DFT results

* PdAg3La2 in Pmm2, #25: r²SCAN+rVV10 formation energy per atom -0.41 eV atom⁻¹
* Nb3HfO8 in R-3m, #166: MACE-MPA-0 (machine-learned potential) formation energy per atom -2.74 eV atom⁻¹
* Cu2ZrS3 in Cc: PET-OMAD-S (machine-learned potential) formation energy per atom -0.82 eV atom⁻¹
* chalcopyrite magnesium silicon arsenide in I-42d, #122: LDA formation energy per atom -0.31 eV atom⁻¹
* Pt7Mn3 in C2/m, #12, FM ordering: r2SCAN formation energy per atom -0.54 eV atom⁻¹
* AlNiBa2 in R3m, #160: PET-OMat-S (machine-learned potential) formation energy per atom -0.13 eV atom⁻¹
* CoTa5Si2 in P-4m2, #115: LAK (remark: doubtful: it includes the strain energy of another functional's geometry) formation energy per atom -0.15 eV atom⁻¹
* W5Te8 in C2/m, #12: LDA (remark: doubtful: it includes the strain energy of another functional's geometry) formation energy per atom 0.09 eV atom⁻¹
* In2GaN3 in Amm2, #38: PET-MAD-S 1.6 (machine-learned potential) formation energy per atom -0.08 eV atom⁻¹
* NiBaO2 in P3_121, #152: PBEsol formation energy per atom -1.71 eV atom⁻¹
* Ni2IrPdGe2 in P-6m2, #187: MS-B86bl formation energy per atom -0.23 eV atom⁻¹
* PbSn3Cu2 in Pn-3m, #224: HSE06 formation energy per atom 0.10 eV atom⁻¹
* ScCsS2 in P6_3/mmc, #194: LAK (remark: doubtful: it includes the strain energy of another functional's geometry) formation energy per atom -2.00 eV atom⁻¹
* Ga2Pt4ScMg in Amm2, #38: optPBE-vdW (remark: doubtful: it includes the strain energy of another functional's geometry) formation energy per atom -0.85 eV atom⁻¹
* InSbP2O8 in C2/m: HSE06 formation energy per atom -1.90 eV atom⁻¹
* CaGeSe2O8 in R-3m, #166: RPA@r²SCAN formation energy per atom -1.22 eV atom⁻¹
* LuZnPTe in R-3m: r²SCAN+D3(BJ) formation energy per atom -0.97 eV atom⁻¹
* YGe in F-43m: optB88-vdW formation energy per atom 0.00 eV atom⁻¹
* NbHf2Se2Te4 in P3m1, #156: LDA (remark: doubtful: it includes the strain energy of another functional's geometry) formation energy per atom -0.83 eV atom⁻¹
* HfCdN2 in P3m1, #156: r2SCAN formation energy per atom -0.97 eV atom⁻¹
* Ga4InAsPSb3 in P1, #1: PBEsol (remark: doubtful: it relaxed to a cell whose proportions differ from the given one's by over 8%) formation energy per atom -0.15 eV atom⁻¹
* PbAu4 in I4/mmm, #139: PBEsol formation energy per atom 0.28 eV atom⁻¹
* Ge2H6O2Se in Cmcm: r²SCAN+D3(BJ) formation energy per atom 0.00 eV atom⁻¹
* ZnCu2GeTe4 in Ama2, #40: LDA (remark: doubtful: it includes the strain energy of another functional's geometry) formation energy per atom -0.09 eV atom⁻¹
* Au2Mg2Ca in I4/mmm, #139: PBEsol+D3(BJ) (remark: doubtful: it includes the strain energy of another functional's geometry) formation energy per atom -0.58 eV atom⁻¹
* C21H12OTe2 in P2/c, #13: PBEsol+D3(BJ) (remark: doubtful: it includes the strain energy of another functional's geometry) formation energy per atom 0.11 eV atom⁻¹
* Nb3VCr2Co2 in Cmmm: PBEsol formation energy per atom -0.06 eV atom⁻¹
* anti-La2O3-type magnesium nitride: r²SCAN+D3(BJ)-ATM formation energy per atom -0.84 eV atom⁻¹ [measured: Mg3N2 (cubic, Ia-3): formation enthalpy = -461 kJ/mol, or -0.956 eV/atom]
* Cu2Ni2Co in P-3m1, #164: PBEsol formation energy per atom 0.02 eV atom⁻¹
* CdIn2Se4 in P-42m: HSE06 formation energy per atom -0.70 eV atom⁻¹
* PbMnTeO6 in P312, #149: PBEsol (remark: not the ground state) formation energy per atom -1.40 eV atom⁻¹
* PbCd4S3Se2 in I4mm: PET-OMAD-S (machine-learned potential) formation energy per atom -0.47 eV atom⁻¹